Calculated properties

1. Li6AsPO8 (space group Pm): DFT (PBE) mean atomic volume 10.6 Å3/atom